Calculated properties

## tetragonal Ta2MoPd (P4/mmm, tetragonal), (110) surface, 9.1-Å-thick slab
PBEsol results
WF: 4.68 eV

## YPt2Sn, (10-10) slab, approximately 12 Å thick, with Au on the outermost Pt sites
PBEsol results
WF: 3.79 eV